First-principles data

Formula; Symmetry; System; Theory; Distance from O to its nearest atom (at the core, charge +1) [Å]; Löwdin charge of O (at the core, charge +1) [e]; Hirshfeld moment of O (at the core, charge +1) [μB]; Distance of its best site from the core's centre (charge +1) [Å]; Excess Voronoi volume of its best site in the clean core (charge +1) [%]
cubic SiC (silicon carbide); F4̄3m, cubic; O_C at the C core of the 30° Shockley partial dislocation, Burgers vector 1/6⟨112⟩, line along ⟨110⟩, glide plane (111), core structure: glide set, with its core atoms paired along the line, one defect per 12.3 Å of line; r2SCAN; 1.81; -0.72; 0.01; 0.6; -4.2